Relaxed structures from a DFT study of a regular Si-O bond near the interface of Al2O3 on Si(001)

They can include metastable forms and reference structures, such as a clean host or a free molecule. Learned potentials proposed many of the starting structures, and made any amorphous part.

A reaction's end (Al54FH5O93Si104), relaxed in r2SCAN:
257
Lattice="10.8885 0 0 0 10.8885 0 0.0498 0.3116 31.9149" pbc="T T T"
O 1.465 4.259 0.005
O 4.045 7.1 0.093
Si 8.371 2.578 0.547
Si 0.243 5.299 0.511
Si 5.113 5.925 0.523
Si 6.007 10.435 0.491
Si 7.743 8.772 0.63
Si 10.698 0.433 0.682
Si 2.572 3.202 0.676
Si 3.05 8.261 0.697
Si 6.868 1.343 1.839
Si 1.388 6.97 1.79
Si 6.813 6.98 1.827
Si 1.44 1.559 1.938
Si 9.574 4.169 1.862
Si 9.495 9.699 1.884
Si 4.109 4.351 1.973
Si 4.314 9.686 1.989
Si 5.522 2.852 3.144
Si 8.217 5.6 3.149
Si 2.85 0.17 3.221
Si 0.045 8.322 3.165
Si 8.212 0.147 3.344
Si 0.019 2.864 3.309
Si 2.714 5.674 3.299
Si 5.551 8.278 3.36
Si 6.867 4.232 4.533
Si 1.427 9.689 4.539
Si 4.163 1.552 4.589
Si 1.391 4.261 4.63
Si 9.568 6.968 4.552
Si 9.576 1.514 4.672
Si 4.114 6.973 4.662
Si 6.887 9.654 4.698
Si 5.503 5.579 5.938
Si 0.083 0.142 5.954
Si 5.5 0.175 5.98
Si 2.781 2.893 5.955
Si 8.206 2.908 5.969
Si 0.033 5.628 5.962
Si 8.258 8.299 6.002
Si 2.761 8.356 5.97
Si 1.424 1.519 7.321
Si 6.862 1.538 7.342
Si 4.144 4.246 7.313
Si 9.572 4.264 7.331
Si 6.859 6.942 7.325
Si 1.411 6.984 7.328
Si 4.124 9.703 7.335
Si 9.619 9.686 7.33
Si 2.769 0.165 8.698
Si 8.25 0.166 8.679
Si 0.049 2.884 8.677
Si 5.492 2.906 8.685
Si 2.791 5.613 8.671
Si 8.222 5.611 8.702
Si 0.071 8.346 8.699
Si 5.499 8.329 8.677
Si 4.136 1.537 10.025
Si 1.419 4.253 10.024
Si 9.581 7.004 10.038
Si 6.881 9.692 10.032
Si 9.585 1.529 10.076
Si 6.863 4.251 10.056
Si 4.152 6.961 10.055
Si 1.41 9.698 10.08
Si 5.539 0.212 11.356
Si 2.766 2.874 11.381
Si 8.191 2.883 11.43
Si 0.056 5.637 11.36
Si 5.552 5.633 11.432
Si 2.782 8.32 11.405
Si 8.229 8.341 11.428
Si 0.047 0.164 11.46
Si 4.187 4.198 12.693
Si 9.548 4.317 12.703
Si 4.198 9.72 12.658
Si 1.422 1.54 12.798
Si 6.842 1.522 12.835
Si 1.4 6.96 12.763
Si 6.92 6.986 12.846
Si 9.537 9.708 12.836
Si 10.859 2.965 14.041
Si 2.841 5.548 13.99
Si 10.903 8.307 14.146
Si 5.553 8.461 14.079
Si 2.879 11.022 14.058
Si 5.469 2.896 14.192
Si 8.276 5.586 14.234
Si 8.165 0.178 14.256
Si 4.167 7.015 15.226
Si 1.461 4.216 15.341
Si 1.456 9.701 15.36
Si 9.513 1.682 15.504
Si 4.108 1.5 15.572
Si 6.837 4.227 15.591
Si 9.619 6.978 15.654
Si 6.779 9.729 15.7
Si 0.477 0.635 16.397
Si 2.167 2.322 16.57
Si 5.711 5.995 16.638
Si 2.692 8.161 16.602
Si 0.533 5.835 16.718
Si 8.017 8.163 16.99
Si 5.606 0.47 17.104
Si 7.985 2.72 17.061
O 1.595 7.034 17.142
O 6.886 6.986 17.264
O 7.024 1.353 17.52
H 0.16 0.358 17.831
H 4.881 5.619 17.789
O 3.61 8.719 17.799
F 4.975 3.194 17.913
O 2.117 2.399 18.232
O 0.428 5.067 18.162
O 8.564 8.797 18.363
O 8.391 3.304 18.494
O 5.213 0.376 18.747
H 5.14 3.828 18.663
Al 0.965 3.648 19.244
Al 1.591 0.876 19.262
O 1.491 10.049 19.283
Al 7.028 0.873 19.414
Al 3.729 8.253 19.453
O 8.787 0.592 19.628
O 5.425 7.581 19.641
O 0.327 2.052 19.732
O 2.394 4.676 19.677
Al 1.112 6.074 19.722
O 5.266 4.717 19.794
O 7.898 5.541 19.869
Al 8.661 9.603 19.93
O 2.235 7.479 19.999
Al 6.242 6.104 20.064
O 10.673 7.25 20.069
Al 7.774 3.712 20.171
O 6.616 2.318 20.3
O 6.932 10.136 20.315
Al 4.403 0.228 20.412
Al 0.856 8.798 20.353
O 2.858 1.071 20.515
O 0.082 4.755 20.496
Al 3.798 4.44 20.648
Al 9.847 1.527 20.674
Al 9.162 6.531 20.704
O 4.276 9.412 20.68
O 10.172 9.638 20.825
Al 6.012 8.727 20.945
O 8.103 8.044 21.067
O 9.126 3.071 21.23
O 4.11 3.029 21.655
O 6.126 6.531 21.808
O 5.269 0.723 21.885
Al 2.688 1.987 22.029
O 10.613 0.896 22.105
Al 5.856 2.491 22.059
O 6.95 4.021 22.056
O 3.413 5.527 22.053
O 1.381 9.216 22.129
O 1.472 3.285 22.214
Al 10.52 4.349 22.153
O 9.094 5.623 22.259
Al 10.627 9.996 22.54
O 6.21 9.112 22.715
Al 4.69 6.456 22.795
O 7.391 1.642 22.912
Al 8.211 8.396 22.857
Al 6.684 10.911 22.879
Al 8.348 3.092 23.006
Al 2.175 4.689 23.01
Al 7.249 5.535 23.095
O 0.719 5.627 23.056
O 10 8.285 23.193
O 8.351 10.17 23.238
O 3.994 7.944 23.285
O 2.098 1.031 23.373
Al 2.443 8.755 23.409
O 10.096 3.121 23.524
Al 0.319 1.679 23.666
O 5.314 2.712 23.964
O 5.493 5.54 24.028
Al 10.907 6.985 23.968
O 7.653 7.124 23.952
O 7.956 4.316 24.328
Al 4.995 9.183 24.258
O 10.703 10.799 24.293
O 2.974 4.055 24.418
O 5.778 10.816 24.49
O 1.477 7.846 24.593
O 3.241 9.837 24.613
Al 4.74 4.167 24.712
Al 9.079 10.445 24.846
Al 2.209 0.443 25.106
Al 5.112 1.407 25.087
O 1.026 1.99 25.421
O 10.254 6.144 25.37
Al 8.872 5.047 25.6
Al 7.38 7.65 25.634
O 5.7 8.284 25.643
O 3.483 1.577 25.719
O 8.531 9.014 25.715
Al 2.307 3.143 25.888
O 8.542 0.586 26.189
Al 1.973 8.388 26.242
O 7.715 6.082 26.445
O 1.482 10.18 26.428
O 4.469 4.311 26.488
O 1.848 4.91 26.523
O 5.888 2.004 26.571
O 9.872 4.209 26.821
O 3.46 7.42 26.765
Al 0.28 5.711 26.924
Al 3.385 5.681 27.075
Al 7.358 1.351 27.194
O 0.783 7.486 27.208
Al 5.184 8.096 27.42
Al 8.219 9.725 27.378
Al 4.717 2.836 27.677
O 7.231 8.269 27.703
Al 0.417 10.852 27.709
O 2.717 2.886 27.762
O 9.945 9.705 27.941
Al 9.677 2.959 28
O 7.966 2.631 28.185
O 5.637 6.512 28.247
Al 7.606 6.568 28.172
O 7.05 10.867 28.228
O 10.609 1.495 28.339
O 4.672 9.409 28.381
O 9.426 6.868 28.536
Al 10.627 8.116 28.501
O 0.519 5.198 28.688
O 4.419 1.33 28.77
Al 1.904 4.173 28.937
O 3.308 5.263 28.861
O 1.788 10.919 28.92
Al 2.692 1.519 28.959
O 5.592 3.753 28.957
Al 5.446 10.734 29.124
O 7.951 5.203 29.291
Al 4.998 5.379 29.418
Al 7.275 3.616 29.532
Al 9.805 5.388 29.62
O 9.907 3.496 29.687
O 1.638 2.657 29.924
O 0.554 8.559 29.902
Al 10.836 2.046 30.186
Al 1.394 9.926 30.37
O 5.703 10.918 30.837
O 0.383 0.405 31.031
O 5.534 5.551 31.028
O 7.535 3.149 31.154
O 10.289 6.011 31.159
H 8.214 8.713 31.158
H 3.45 2.901 31.513
O 2.638 9.618 31.475
O 9.786 1.975 31.881

A reaction's end (Al54FH5O93Si104), relaxed in r2SCAN:
257
Lattice="10.8885 0 0 0 10.8885 0 0.0498 0.3116 31.9149" pbc="T T T"
O 1.466 4.263 0
O 4.042 7.1 0.09
Si 8.369 2.579 0.544
Si 0.244 5.303 0.509
Si 5.11 5.927 0.522
Si 6.004 10.442 0.489
Si 7.737 8.778 0.625
Si 10.694 0.435 0.683
Si 2.57 3.205 0.675
Si 3.049 8.263 0.693
Si 6.864 1.349 1.837
Si 1.385 6.975 1.787
Si 6.809 6.985 1.82
Si 1.435 1.564 1.935
Si 9.572 4.173 1.856
Si 9.489 9.702 1.882
Si 4.104 4.355 1.973
Si 4.31 9.69 1.985
Si 5.516 2.856 3.142
Si 8.213 5.606 3.139
Si 2.845 0.173 3.215
Si 0.039 8.325 3.16
Si 8.205 0.15 3.341
Si 0.012 2.868 3.304
Si 2.708 5.678 3.296
Si 5.545 8.281 3.353
Si 6.862 4.24 4.522
Si 9.56 6.972 4.546
Si 1.419 9.694 4.532
Si 4.155 1.555 4.584
Si 1.383 4.265 4.626
Si 9.567 1.52 4.667
Si 4.108 6.978 4.656
Si 6.877 9.656 4.692
Si 0.075 0.147 5.946
Si 2.771 2.896 5.95
Si 5.498 5.583 5.928
Si 5.489 0.176 5.972
Si 8.197 2.918 5.959
Si 0.023 5.632 5.955
Si 8.247 8.302 5.995
Si 2.752 8.362 5.961
Si 1.413 1.523 7.317
Si 6.849 1.548 7.324
Si 4.138 4.25 7.301
Si 9.564 4.268 7.326
Si 6.849 6.945 7.319
Si 1.401 6.991 7.316
Si 4.11 9.709 7.331
Si 9.607 9.693 7.319
Si 2.752 0.167 8.698
Si 8.242 0.188 8.658
Si 0.042 2.889 8.674
Si 5.473 2.899 8.673
Si 2.786 5.62 8.652
Si 8.21 5.611 8.695
Si 5.487 8.333 8.668
Si 0.057 8.35 8.684
Si 4.11 1.543 10.028
Si 6.849 4.236 10.035
Si 1.423 4.261 10.008
Si 4.135 6.965 10.046
Si 9.572 7.01 10.025
Si 6.863 9.725 9.997
Si 9.577 1.534 10.073
Si 1.385 9.701 10.075
Si 5.517 0.215 11.349
Si 0.065 5.645 11.337
Si 2.743 2.882 11.394
Si 8.177 2.882 11.424
Si 5.531 5.609 11.399
Si 2.755 8.322 11.396
Si 8.219 8.39 11.373
Si 0.032 0.17 11.468
Si 4.154 9.733 12.646
Si 4.182 4.189 12.708
Si 9.566 4.319 12.666
Si 6.905 7.015 12.727
Si 6.822 1.518 12.831
Si 1.392 1.552 12.822
Si 1.389 6.959 12.769
Si 9.512 9.716 12.84
Si 2.817 5.53 14.002
Si 5.48 8.377 13.993
Si 2.875 0.163 14.082
Si 10.789 2.948 14.077
Si 8.334 5.723 14.083
Si 10.897 8.328 14.148
Si 5.487 2.9 14.211
Si 8.104 0.151 14.27
Si 1.444 4.183 15.345
Si 4.117 7.011 15.256
Si 6.914 4.432 15.374
Si 1.418 9.745 15.367
Si 4.163 1.455 15.637
Si 9.374 1.7 15.561
Si 6.693 9.57 15.604
Si 9.627 6.985 15.655
Si 0.4 0.668 16.412
Si 2.169 2.29 16.583
Si 5.703 5.969 16.607
Si 2.649 8.195 16.608
Si 0.536 5.82 16.718
Si 7.885 3.062 17.011
Si 7.978 8.108 16.989
O 1.574 7.043 17.142
Si 5.562 0.176 17.192
F 6.317 2.572 17.292
O 6.861 6.933 17.335
H 7.854 10.618 17.631
O 7.223 0.469 17.744
H 4.975 5.285 17.695
H 0.135 0.342 17.846
O 3.589 8.747 17.797
O 2.135 2.376 18.25
O 0.432 5.056 18.164
O 8.496 8.895 18.319
O 8.389 3.336 18.499
O 5.086 0.368 18.802
Al 1.578 0.866 19.283
Al 0.962 3.642 19.255
O 1.494 10.037 19.275
Al 3.729 8.249 19.448
Al 7.019 0.769 19.568
O 5.42 7.598 19.6
O 0.307 2.05 19.726
O 2.4 4.659 19.674
Al 1.127 6.064 19.718
O 8.778 0.539 19.796
O 5.337 4.719 19.819
O 7.917 5.556 19.886
Al 6.253 6.125 20.028
O 10.684 7.241 20.043
O 2.242 7.467 19.988
Al 8.664 9.543 20.004
Al 7.707 3.724 20.17
O 6.607 2.284 20.31
Al 0.875 8.784 20.358
O 6.904 10.046 20.387
O 0.08 4.763 20.508
Al 4.34 11.073 20.469
O 2.808 1.044 20.567
Al 3.854 4.422 20.59
Al 9.85 1.546 20.72
Al 9.205 6.49 20.719
O 4.238 9.362 20.739
O 10.207 9.604 20.847
Al 5.96 8.648 21.023
O 8.173 8.016 21.09
O 9.105 3.085 21.236
O 4.099 3.017 21.642
O 6.115 6.637 21.778
O 5.26 0.703 21.898
Al 2.673 1.998 22.049
O 3.429 5.515 22.018
O 10.651 0.895 22.119
Al 5.841 2.484 22.062
O 6.935 4.032 22.058
O 1.411 9.208 22.138
O 1.452 3.288 22.223
Al 10.529 4.338 22.171
O 9.107 5.612 22.287
Al 10.663 9.993 22.55
Al 4.686 6.45 22.771
O 6.204 9.107 22.767
O 7.381 1.639 22.914
Al 8.25 8.386 22.874
Al 6.684 10.899 22.896
Al 8.339 3.093 23.005
Al 2.193 4.694 22.985
Al 7.261 5.537 23.102
O 0.735 5.631 23.059
O 10.028 8.29 23.224
O 8.359 10.166 23.24
O 3.998 7.921 23.319
O 2.109 1.044 23.401
Al 2.459 8.749 23.428
O 10.088 3.108 23.535
Al 0.323 1.678 23.691
O 5.306 2.71 23.959
O 5.509 5.532 23.99
Al 0.04 6.98 23.985
O 7.668 7.118 23.959
O 7.952 4.311 24.336
Al 5.007 9.176 24.28
O 10.711 10.8 24.306
O 2.979 4.063 24.406
O 5.787 10.818 24.516
O 1.491 7.845 24.612
O 3.255 9.838 24.626
Al 4.745 4.174 24.7
Al 9.085 10.442 24.849
Al 2.223 0.446 25.124
Al 5.118 1.413 25.092
O 1.031 1.996 25.442
O 10.26 6.14 25.377
Al 8.876 5.043 25.604
Al 7.389 7.647 25.641
O 3.492 1.587 25.734
O 5.71 8.275 25.662
O 8.533 9.013 25.721
Al 2.313 3.156 25.887
O 8.551 0.585 26.193
Al 1.983 8.39 26.257
O 1.493 10.182 26.437
O 4.473 4.32 26.478
O 1.853 4.918 26.519
O 7.72 6.08 26.452
O 5.9 2.018 26.569
O 9.876 4.209 26.827
O 3.468 7.424 26.778
Al 0.283 5.712 26.931
Al 3.388 5.685 27.076
Al 7.363 1.354 27.192
O 0.79 7.488 27.218
Al 5.193 8.095 27.434
Al 8.223 9.727 27.383
Al 4.719 2.841 27.671
O 7.243 8.271 27.719
Al 0.42 10.855 27.712
O 2.723 2.897 27.767
O 9.951 9.707 27.945
Al 9.682 2.959 28.004
O 7.971 2.63 28.188
Al 7.613 6.568 28.179
O 7.051 10.871 28.227
O 10.612 1.496 28.345
O 5.647 6.514 28.256
O 4.676 9.409 28.39
O 9.435 6.863 28.536
Al 10.631 8.117 28.507
O 0.527 5.196 28.692
O 4.423 1.333 28.763
Al 1.912 4.175 28.946
O 3.313 5.268 28.862
O 1.791 10.923 28.923
Al 2.697 1.523 28.958
O 5.594 3.755 28.952
Al 5.449 10.74 29.123
O 7.956 5.202 29.297
Al 5.002 5.379 29.42
Al 7.276 3.617 29.53
Al 9.81 5.387 29.621
O 9.912 3.497 29.692
O 1.644 2.656 29.928
O 0.553 8.562 29.91
Al 10.84 2.046 30.187
Al 1.395 9.93 30.371
O 5.702 10.93 30.836
O 0.383 0.407 31.034
O 5.533 5.547 31.032
O 7.532 3.147 31.152
O 10.29 6.016 31.158
H 8.21 8.722 31.153
H 3.454 2.906 31.516
O 2.641 9.623 31.473
O 9.783 1.976 31.882

A reaction's end (Al54FH5O93Si104), relaxed in r2SCAN:
257
Lattice="10.8885 0 0 0 10.8885 0 0.0498 0.3116 31.9149" pbc="T T T"
O 1.462 4.253 0.019
O 4.044 7.098 0.101
Si 8.374 2.579 0.548
Si 0.244 5.3 0.517
Si 5.112 5.924 0.529
Si 6.01 10.436 0.489
Si 7.743 8.77 0.632
Si 10.702 0.437 0.681
Si 2.572 3.197 0.683
Si 3.05 8.26 0.705
Si 6.872 1.342 1.84
Si 1.389 6.969 1.798
Si 6.814 6.979 1.831
Si 1.44 1.557 1.946
Si 9.574 4.17 1.866
Si 9.498 9.7 1.882
Si 4.111 4.347 1.978
Si 4.318 9.686 1.992
Si 5.524 2.848 3.147
Si 2.852 0.167 3.225
Si 8.217 5.599 3.154
Si 0.044 8.321 3.168
Si 8.215 0.144 3.346
Si 0.019 2.865 3.313
Si 2.715 5.67 3.304
Si 5.552 8.278 3.365
Si 6.867 4.228 4.536
Si 1.428 9.686 4.542
Si 4.166 1.549 4.594
Si 1.392 4.259 4.636
Si 9.568 6.967 4.557
Si 9.577 1.512 4.675
Si 4.115 6.97 4.666
Si 6.889 9.651 4.703
Si 5.504 5.573 5.94
Si 0.086 0.141 5.956
Si 5.501 0.171 5.985
Si 2.783 2.89 5.96
Si 8.207 2.904 5.972
Si 0.033 5.626 5.968
Si 8.258 8.295 6.009
Si 2.761 8.352 5.974
Si 1.428 1.515 7.325
Si 6.865 1.534 7.347
Si 4.147 4.242 7.319
Si 9.572 4.259 7.335
Si 6.858 6.933 7.329
Si 1.411 6.982 7.334
Si 4.125 9.698 7.339
Si 9.623 9.684 7.332
Si 2.771 0.16 8.704
Si 8.254 0.161 8.682
Si 0.05 2.878 8.679
Si 5.495 2.9 8.692
Si 2.793 5.61 8.673
Si 8.222 5.604 8.708
Si 0.072 8.347 8.705
Si 5.497 8.319 8.68
Si 4.141 1.527 10.032
Si 1.418 4.251 10.022
Si 9.578 7.005 10.04
Si 6.886 9.679 10.027
Si 9.592 1.521 10.081
Si 6.866 4.241 10.066
Si 4.149 6.956 10.065
Si 1.413 9.698 10.09
Si 5.548 0.189 11.353
Si 2.763 2.869 11.376
Si 8.201 2.869 11.436
Si 0.058 5.642 11.354
Si 5.554 5.628 11.437
Si 2.778 8.318 11.419
Si 8.226 8.338 11.437
Si 0.048 0.159 11.477
Si 4.18 4.193 12.687
Si 9.556 4.323 12.694
Si 4.212 9.705 12.669
Si 1.422 1.549 12.805
Si 6.866 1.478 12.83
Si 1.383 6.964 12.775
Si 6.915 6.985 12.855
Si 9.534 9.7 12.854
Si 10.865 2.991 14.044
Si 2.837 5.557 13.982
Si 2.884 11.017 14.048
Si 5.481 2.859 14.139
Si 5.549 8.444 14.115
Si 8.284 5.588 14.226
Si 10.878 8.296 14.182
Si 8.179 0.157 14.301
Si 1.472 4.243 15.343
Si 4.149 6.997 15.25
Si 1.461 9.704 15.352
Si 4.145 1.488 15.547
Si 9.537 1.706 15.515
Si 6.836 4.191 15.514
Si 9.59 6.951 15.707
Si 6.798 9.662 15.758
Si 0.57 0.71 16.331
Si 2.235 2.363 16.543
Si 5.635 5.85 16.618
Si 2.678 8.166 16.615
Si 0.53 5.831 16.751
Si 7.953 2.741 17.042
Si 5.606 0.425 17.093
Si 7.926 8.017 17.098
O 1.571 7.053 17.159
O 6.796 6.817 17.309
F 9.153 10.621 17.295
O 6.94 1.416 17.528
H 4.813 5.275 17.704
H 0.408 0.447 17.788
O 3.594 8.742 17.804
O 2.196 2.393 18.215
O 0.444 5.056 18.195
H 9.134 11.056 18.19
O 8.3 3.34 18.482
O 8.405 8.503 18.559
O 5.209 0.34 18.75
Al 1.602 0.849 19.229
Al 1.048 3.627 19.229
O 1.477 10.022 19.293
Al 6.978 0.852 19.424
O 8.782 0.561 19.535
Al 3.727 8.259 19.454
O 2.482 4.666 19.619
O 5.428 7.617 19.601
O 0.327 2.043 19.655
O 5.412 4.69 19.813
Al 1.153 6.041 19.759
O 7.918 5.59 19.876
Al 6.258 6.15 20.011
O 2.245 7.467 20.002
Al 8.599 9.498 20.009
Al 7.631 3.758 20.149
O 10.691 7.2 20.124
O 6.585 2.272 20.326
Al 0.851 8.773 20.363
O 6.919 10.144 20.386
Al 4.404 11.078 20.429
O 2.87 1.05 20.484
Al 9.834 1.576 20.616
Al 3.903 4.418 20.573
O 0.232 4.67 20.553
Al 9.128 6.588 20.718
O 4.265 9.382 20.721
O 10.148 9.617 20.814
Al 5.992 8.675 21.015
O 9.058 3.088 21.161
O 8.086 8.06 21.156
O 4.122 3.019 21.626
O 6.093 6.617 21.775
O 5.215 0.713 21.924
O 10.61 0.912 22.033
Al 2.775 1.91 22.036
O 3.412 5.485 22.004
Al 5.839 2.483 22.074
O 6.923 4.04 22.056
O 1.37 9.203 22.12
Al 10.46 4.401 22.151
O 9.088 5.649 22.25
O 1.496 3.129 22.351
Al 10.632 10.02 22.524
Al 4.652 6.452 22.757
O 6.202 9.117 22.771
O 7.36 1.648 22.91
Al 8.214 8.42 22.935
Al 6.661 10.911 22.909
Al 8.321 3.099 22.972
Al 2.18 4.636 22.974
O 0.726 5.595 23.053
Al 7.224 5.552 23.105
O 10.002 8.293 23.206
O 2.16 0.906 23.33
O 3.976 7.943 23.276
O 8.349 10.2 23.253
Al 2.427 8.756 23.411
Al 0.406 1.776 23.526
O 10.063 3.142 23.453
O 5.292 2.717 23.967
O 5.489 5.552 23.985
Al 10.91 6.972 23.956
O 7.652 7.119 23.98
O 10.734 10.826 24.243
O 7.944 4.322 24.317
Al 4.978 9.168 24.287
O 2.993 4.102 24.42
O 5.741 10.818 24.513
O 1.469 7.828 24.582
Al 4.752 4.189 24.71
O 3.207 9.767 24.703
Al 9.121 10.484 24.842
Al 2.159 0.44 25.087
Al 5.081 1.413 25.095
O 1.039 2.043 25.307
O 10.247 6.14 25.359
Al 8.863 5.046 25.596
O 3.452 1.569 25.708
Al 7.39 7.663 25.666
O 5.701 8.274 25.657
O 8.538 9.042 25.698
Al 2.31 3.155 25.857
O 8.56 0.609 26.191
Al 1.99 8.423 26.209
O 1.437 10.209 26.428
O 4.486 4.336 26.487
O 1.845 4.912 26.529
O 7.715 6.078 26.456
O 5.878 2.017 26.567
O 9.869 4.21 26.815
O 3.462 7.43 26.768
Al 0.278 5.728 26.914
Al 3.38 5.693 27.064
Al 7.355 1.367 27.183
O 0.79 7.507 27.185
Al 5.175 8.1 27.426
Al 8.224 9.744 27.367
O 2.723 2.892 27.741
Al 4.722 2.858 27.679
O 7.252 8.275 27.681
Al 0.407 10.853 27.736
Al 9.672 2.968 28
O 9.936 9.712 27.955
O 7.961 2.64 28.187
Al 7.612 6.576 28.18
O 7.048 10.878 28.213
O 10.614 1.508 28.338
O 5.651 6.535 28.269
O 4.679 9.418 28.387
O 9.434 6.875 28.535
Al 10.638 8.121 28.488
O 0.518 5.213 28.68
O 4.425 1.346 28.77
O 3.312 5.271 28.849
Al 2.696 1.531 28.947
Al 1.905 4.183 28.901
O 1.796 10.928 28.924
O 5.596 3.769 28.959
Al 5.45 10.748 29.121
O 7.959 5.213 29.302
Al 4.997 5.392 29.421
Al 7.277 3.628 29.537
Al 9.813 5.399 29.62
O 9.91 3.506 29.686
O 1.645 2.675 29.906
O 0.567 8.571 29.887
Al 10.847 2.061 30.184
Al 1.404 9.933 30.372
O 5.711 10.925 30.835
O 0.394 0.417 31.03
O 5.53 5.55 31.034
O 7.537 3.153 31.157
O 10.298 6.016 31.162
H 8.214 8.708 31.161
H 3.443 2.893 31.519
O 2.637 9.619 31.486
O 9.791 1.982 31.882
